First-principles data

C7HN(001) (space group Pnma)
functional: DFT (r2SCAN)
surface formation energy: 0.13 J/m2

Na8LiV4Mn3H24 (space group Pm-3m), (100) surface
functional: r2SCAN+rVV10
surface formation energy: 0.62 J/m2

intermetallic TaMnAl(010) (space group Imma)
functional: DFT (r2SCAN)
surface formation energy: 2.45 J/m2

orthorhombic perovskite lanthanum yttrium oxide(001)
functional: DFT (r2SCAN)
surface formation energy: 1.17 J/m2

intermetallic Ti2Mn3Al(22-1) (space group C2/m)
functional: DFT (r2SCAN)
surface formation energy: 1.98 J/m2

Sr2NiPd3 (space group R-3m), (01-12) surface, no spin
functional: DFT (r2SCAN)
surface formation energy: 1.02 J/m2

B2 FeCo(110)
functional: DFT (r2SCAN)
surface formation energy: 2.67 J/m2

intermetallic PaFe2Al(331) (space group Fm-3m)
functional: DFT (r2SCAN)
remark: perhaps lowered by a distortion
surface formation energy: 1.47 J/m2

Cs12Ag2S5 (cesium silver sulfide) (space group I4/mmm), (103) surface plane
functional: DFT (r2SCAN)
surface formation energy: 0.17 J/m2

FeCoSi (space group C2/m), (100) surface
functional: DFT (r2SCAN)
surface formation energy: 1.84 J/m2

HfCoNi4 (space group F-43m), (311) surface
functional: DFT (r2SCAN)
surface formation energy: 2.44 J/m2

Na2HgO2 (sodium mercury oxide) (space group I4/mmm), (001) surface plane
functional: DFT (r2SCAN)
surface formation energy: 0.40 J/m2

intermetallic Fe3Co3Ga2(112) (space group Pmmm)
functional: DFT (r2SCAN)
surface formation energy: 2.03 J/m2

intermetallic Lu2Fe9Ga(0001) (space group P-6m2)
functional: DFT (r2SCAN)
surface formation energy: 1.73 J/m2

Mg2TaN3 (magnesium tantalum nitride) (space group Fddd), (102) surface plane
functional: DFT (r2SCAN)
surface formation energy: 1.50 J/m2

chalcopyrite lithium indium telluride(110) (space group I-42d)
functional: DFT (r2SCAN)
surface formation energy: 0.34 J/m2

ScAlO3 (space group R3c), (01-12) surface
functional: DFT (r2SCAN)
surface formation energy: 1.64 J/m2

barium monoferrite (BaFe2S4), (130) surface plane
functional: DFT (r2SCAN)
remark: may be polar
surface formation energy: 0.44 J/m2

α-boron oxide(01-11)
functional: DFT (r2SCAN)
surface formation energy: 0.38 J/m2
measured: B2O3 (phase not stated): mean surface energy = 0.096 J/m² (solid)

quadruple perovskite SmCu3Fe4O12(211)
functional: r2SCAN+U
remark: may be polar
surface formation energy: 1.50 J/m2

Mo5B3 (molybdenum boride) (space group I4/mcm), (102) surface plane
functional: DFT (r2SCAN)
surface formation energy: 3.09 J/m2

Li5MgSbTe2(01-11) (space group P3m1)
functional: r2SCAN+rVV10
surface formation energy: 0.42 J/m2

GaTi4N3 (gallium titanium nitride) (space group P63/mmc), (10-11) surface plane
functional: DFT (r2SCAN)
surface formation energy: 2.08 J/m2

Ca2Ru3O8 (space group C2/m), (111) surface
functional: DFT (r2SCAN)
surface formation energy: 1.04 J/m2

CuAl2PN4(010) (space group Pmn21)
functional: DFT (r2SCAN)
surface formation energy: 2.09 J/m2

V3CoNi2Si3 (vanadium cobalt nickel silicide) (space group Pnma), (011) surface plane
functional: DFT (r2SCAN)
surface formation energy: 2.50 J/m2

MnFe3Si4 (manganese iron silicide) (space group R3), (2-1-13) surface plane
functional: DFT (r2SCAN)
surface formation energy: 2.08 J/m2

LiMnAs (space group F-43m), (331) surface
functional: r2SCAN+rVV10
surface formation energy: 0.90 J/m2

eta-manganese(II) nitride(114)
functional: DFT (r2SCAN)
surface formation energy: 1.66 J/m2

intermetallic ZrMn2Pd3(0001) (space group P-3m1)
functional: DFT (r2SCAN)
surface formation energy: 1.62 J/m2

MnCo2B (manganese cobalt boride) (space group Immm), (010) surface plane
functional: DFT (r2SCAN)
remark: perhaps lowered by a distortion
surface formation energy: 1.86 J/m2

FeNi2Pt2 (space group Cmmm), (110) surface
functional: DFT (r2SCAN)
surface formation energy: 2.31 J/m2